Simulation summary

Compound  Case  Theory  Result
the second transition state in the aqueous cleavage of the Si-C bond of Si(OH)3-CH3 (a cluster model of a low-k organosilicate) by HF2⁻  3 further explicit waters, etchant at 1 mol/L, associative path; at this point: Si-C breaks and H transfer  ωB97M-V/SMD//B3LYP-D4  Wiberg bond order between the central Si and the leaving C 0.40; charge of the central Si in Knizia's intrinsic atomic orbital scheme 1.88 e; leaving C atom charge (IAO) -0.93 e
the transition state in the aqueous cleavage of the Si-C bond of Si(OH)3-CH2Cl (a cluster model of a low-k film, as made or after a plasma) by acid hydrolysis with H3O⁺  3 further explicit waters, etchant at 1 mol/L, direct path with no adduct; at this point: Si-O forms, Si-C breaks and 2 H transfers  ωB97M-V/SMD//B3LYP-D4  Wiberg bond order between the central Si and the leaving C 0.32; charge of the central Si in Knizia's intrinsic atomic orbital scheme 1.86 e; leaving C atom charge (IAO) -0.70 e; Si-O Wiberg bond order (forming bond) 0.45
the intermediate in the aqueous cleavage of the Si-C bond of Si(OH)3-CH2SiH3 (a cluster model of SiC or SiCO) by OH⁻  6 further explicit waters, etchant at 1 mol/L, associative path; at this point: adduct  ωB97M-V/SMD//B3LYP-D4  Wiberg bond order between the central Si and the leaving C 0.72; charge of the central Si in Knizia's intrinsic atomic orbital scheme 1.76 e; leaving C atom charge (IAO) -1.11 e
first transition state in the aqueous cleavage of the Si-C bond of Si(CH2SiH3)2F-CH2SiH3 (a cluster model of SiC or SiCO) by HF  3 further explicit waters, etchant at 1 mol/L, associative path; at this point: Si-F forms and 2 H transfers  ωB97M-V/SMD//B3LYP-D4  Wiberg bond order between the central Si and the leaving C 0.80; charge of the central Si in Knizia's intrinsic atomic orbital scheme 1.59 e; leaving C atom charge (IAO) -1.07 e; Si-F Wiberg bond order (forming bond) 0.27
the intermediate in the aqueous cleavage of the Si-C bond of Si(OH)3-CH2NH2 (a cluster model of a low-k film, as made or after a plasma) by acid hydrolysis with H3O⁺  3 further explicit waters, etchant at 1 mol/L, associative path; at this point: adduct  ωB97M-V/SMD//B3LYP-D4  Wiberg bond order between the central Si and the leaving C 0.72; charge of the central Si in Knizia's intrinsic atomic orbital scheme 1.79 e; leaving C atom charge (IAO) -0.57 e
the first transition state in the aqueous cleavage of the Si-C bond of SiF3-CH2SiH3 (a cluster model of SiC or SiCO) by HF2⁻  3 further explicit waters, etchant at 1 mol/L, associative path; at this point: Si-F forms  ωB97M-V/SMD//B3LYP-D4  Wiberg bond order between the central Si and the leaving C 0.82; charge of the central Si in Knizia's intrinsic atomic orbital scheme 1.99 e; leaving C atom charge (IAO) -1.14 e; Si-F Wiberg bond order (forming bond) 0.14
first transition state in the aqueous cleavage of the Si-C bond of Si(CH2SiH3)F2-CH2SiH3 (a cluster model of SiC or SiCO) by HF2⁻  3 further explicit waters, etchant at 1 mol/L, associative path; at this point: Si-F forms  ωB97M-V/SMD//B3LYP-D4  Wiberg bond order between the central Si and the leaving C 0.82; charge of the central Si in Knizia's intrinsic atomic orbital scheme 1.79 e; leaving C atom charge (IAO) -1.10 e; Si-F Wiberg bond order (forming bond) 0.17